DFT results

Q: What does PBE give for β-Si$_{3}$N$_{4}$ (+1.5% biaxial (0001) strain at constant perpendicular cell length)?
A: The energy relative to the unstrained cell is 8.484 meV/atom and the mean in-plane stress, positive in tension is 8.260 GPa.

Q: What does SevenNet-0 (machine-learned potential) give for trigonal Fe$_{8}$MoW$_{3}$ (space group P3m1, no. 156) (ε$_{biax}$ = -2% in the (10$\bar{1}$0) plane)?
A: The energy relative to the unstrained cell is 12.80 meV/atom and the mean in-plane stress, positive in tension is -8.746 GPa.

Q: What does PET-OMAD-S (machine-learned potential) give for zinc blende CoN (uniaxial strain ε = -3.6% along [111])?
A: The energy relative to the unstrained cell is 4.761 meV/atom and the uniaxial stress, positive in tension is -4.980 GPa.

Task: estimate the SevenNet-l3i5 (machine-learned potential) result for tetragonal RuMnLaSi$_{2}$ (space group I$\bar{4}$m2, no. 119) (uniaxial strain ε = -1.5% along [100]).
Answer: energy relative to the unstrained cell 1.337 meV/atom and uniaxial stress, positive in tension -1.602 GPa

Q: What does PBE give for a sheet of HfZrS4 (-1.5% biaxial strain in its plane)?
A: The energy relative to the unstrained cell is 5.679 meV/atom and the mean in-plane stress, positive in tension is -1.481 N/m.

Task: estimate the PET-OMat-S (machine-learned potential) result for rhombohedral AlInSc$_{3}$N$_{5}$ (space group R3m, no. 160) (+3.6% biaxial (0001) strain at constant perpendicular cell length).
Answer: energy relative to the unstrained cell 41.69 meV/atom and mean in-plane stress, positive in tension 15.31 GPa

Q: What does PBE give for cubic SnS$_{2}$ (space group Fd$\bar{3}$m, no. 227) (ε$_{biax}$ = +2.25% in the (001) plane)?
A: The energy relative to the unstrained cell is 4.391 meV/atom and the mean in-plane stress, positive in tension is 1.272 GPa.

Task: estimate the PET-MAD-S 1.6 (machine-learned potential) result for orthorhombic NbTaB$_{2}$ (space group Amm2, no. 38) (uniaxial strain ε = +3% along [100]).
Answer: energy relative to the unstrained cell 13.29 meV/atom and uniaxial stress, positive in tension 12.28 GPa

Task: estimate the SevenNet-l3i5 (machine-learned potential) result for hexagonal Cu$_{3}$S$_{2}$Se (space group P$\bar{6}$m2, no. 187) (under uniaxial strain of +2.4% in the [0001] direction, other dimensions fixed).
Answer: energy relative to the unstrained cell 4.453 meV/atom and uniaxial stress, positive in tension 3.229 GPa

Task: estimate the LDA result for trigonal CuAg (space group P3m1, no. 156) (ε$_{biax}$ = -2.25% in the (11$\bar{2}$0) plane) (remark: doubtful).
Answer: energy relative to the unstrained cell 7.034 meV/atom

Task: estimate the MACE-MPA-0 (machine-learned potential) result for tetragonal Fe$_{2}$Cr$_{2}$C (space group P4/mmm, no. 123) (uniaxial strain ε = +1% along [001]).
Answer: energy relative to the unstrained cell 1.199 meV/atom and uniaxial stress, positive in tension 3.566 GPa

Task: estimate the LDA result for CuPt-ordered InAlP2 (space group R3m) (-4.5% biaxial strain in the (0001) plane).
Answer: energy relative to the unstrained cell 49.82 meV/atom and mean in-plane stress, positive in tension -8.238 GPa

Q: What does LDA give for α-SnO (ε$_{biax}$ = +2% in the (001) plane)?
A: The energy relative to the unstrained cell is 7.110 meV/atom and the mean in-plane stress, positive in tension is 3.549 GPa.

Task: estimate the PBE result for orthorhombic MoW$_{2}$Si$_{6}$ (space group C222, no. 21) (+1% biaxial (001) strain at constant perpendicular cell length).
Answer: energy relative to the unstrained cell 4.154 meV/atom and mean in-plane stress, positive in tension 4.669 GPa

Q: What does PET-MAD-S 1.6 (machine-learned potential) give for orthorhombic Co$_{2}$MoB$_{4}$ (space group Immm, no. 71) (ε$_{biax}$ = -3% in the (010) plane)?
A: The energy relative to the unstrained cell is 29.00 meV/atom and the mean in-plane stress, positive in tension is -19.98 GPa.

Task: estimate the PET-MAD-S 1.6 (machine-learned potential) result for AuAg9In2 (space group Cmmm) (-0.8% uniaxial strain along [100]).
Answer: energy relative to the unstrained cell 0.269 meV/atom and uniaxial stress, positive in tension -0.617 GPa

Q: What does PBE give for trigonal Cd$_{2}$SSe (space group P3m1, no. 156) (-3.6% biaxial (0001) strain at constant perpendicular cell length)?
A: The energy relative to the unstrained cell is 29.00 meV/atom and the mean in-plane stress, positive in tension is -4.660 GPa.

Task: estimate the SevenNet-l3i5+D3(BJ) (machine-learned potential) result for tetragonal InMn$_{2}$NaTe$_{4}$ (space group I$\bar{4}$2m, no. 121) (uniaxial strain ε = +4.5% along [110]).
Answer: energy relative to the unstrained cell 4.055 meV/atom and uniaxial stress, positive in tension 0.870 GPa

Task: estimate the MACE-MPA-0 (machine-learned potential) result for monoclinic Pt$_{2}$SnTiS$_{8}$ (space group C2/m, no. 12) (ε$_{biax}$ = +1.2% in the (001) plane).
Answer: energy relative to the unstrained cell 1.494 meV/atom and mean in-plane stress, positive in tension 0.909 GPa

Q: What does PET-OMAD-S (machine-learned potential) give for Sr4As2O (space group I4/mmm) (+3% uniaxial strain along [110])?
A: The energy relative to the unstrained cell is 5.865 meV/atom and the uniaxial stress, positive in tension is 2.309 GPa.

Task: estimate the GFN1-xTB (tight binding) result for 2H-Ge (uniaxial strain ε = +0.5% along [11$\bar{2}$0]).
Answer: energy relative to the unstrained cell 0.152 meV/atom and uniaxial stress, positive in tension 0.414 GPa

Q: What does revPBE give for a 2D form of Pb$_{2}$SSe (+0.5% in-plane biaxial strain)?
A: The energy relative to the unstrained cell is 0.457 meV/atom and the mean in-plane stress, positive in tension is 0.326 N/m.

Task: estimate the SevenNet-0 (machine-learned potential) result for Ni3PdGe4 (space group Pm) (+4.5% shear strain between [001] and [010]).
Answer: energy relative to the unstrained cell 2.794 meV/atom and shear stress 1.363 GPa

Task: estimate the PBEsol result for trigonal K$_{3}$ClI$_{2}$ (space group P$\bar{3}$m1, no. 164) (ε$_{biax}$ = +1.2% in the (11$\bar{2}$0) plane).
Answer: energy relative to the unstrained cell 0.798 meV/atom and mean in-plane stress, positive in tension 0.272 GPa

Task: estimate the PBE result for tausonite (TiSrO$_{3}$) (+2.4% biaxial (001) strain at constant perpendicular cell length).
Answer: energy relative to the unstrained cell 15.98 meV/atom and mean in-plane stress, positive in tension 8.527 GPa

Q: What does SevenNet-0 (machine-learned potential) give for rhombohedral Tl$_{3}$SbS$_{3}$ (space group R3m, no. 160) (+2.25% [0001]/[1$\bar{1}$00] shear strain)?
A: The energy relative to the unstrained cell is 0.098 meV/atom and the shear stress is 0.050 GPa.

Task: estimate the MACE-MPA-0 (machine-learned potential) result for monoclinic NbTi$_{2}$N$_{3}$ (space group C2/m, no. 12) (-3% biaxial (001) strain at constant perpendicular cell length).
Answer: energy relative to the unstrained cell 36.20 meV/atom and mean in-plane stress, positive in tension -20.72 GPa

Task: estimate the r2SCAN result for tetragonal Nb$_{2}$SrPbO$_{6}$ (space group P4/mmm, no. 123) (ε$_{biax}$ = -2.4% in the (001) plane) (remark: doubtful).
Answer: energy relative to the unstrained cell 20.25 meV/atom

Task: estimate the SCAN result for rock-salt SrO (space group Fm-3m) (-2% uniaxial strain along [001]).
Answer: energy relative to the unstrained cell 3.971 meV/atom and uniaxial stress, positive in tension -3.768 GPa

Task: estimate the PBE result for In2AlAs3 (space group I-4m2) (-3.6% biaxial strain in the (110) plane).
Answer: energy relative to the unstrained cell 19.18 meV/atom and mean in-plane stress, positive in tension -3.231 GPa

Task: estimate the PBE+D3(BJ) result for beta-GaSe (space group P63/mmc) (+1.6% biaxial strain in the (0001) plane, other dimensions held).
Answer: energy relative to the unstrained cell 3.665 meV/atom and mean in-plane stress, positive in tension 1.689 GPa

Q: What does r2SCAN give for monoclinic AlIn$_{3}$Sb$_{2}$As$_{2}$ (space group C2, no. 5) (+1.6% biaxial (100) strain at constant perpendicular cell length)?
A: The energy relative to the unstrained cell is 5.514 meV/atom and the mean in-plane stress, positive in tension is 1.787 GPa.